DFT results

1. amorphous Hf80Ti20 oxide: r2SCAN+rVV10 (remark: a learned potential made the glass) density (d) 8.432 g/cc, Young modulus 139 GPa, average cation CN 6.22, average bond length 2.072 Å, formation energy E_f -3.64 eV per atom
2. non-crystalline Se₃₈Te₃₃As₂₉: r2SCAN with HSE06's shift (remark: a learned potential made the glass) refractive index (1550 nm) 3.490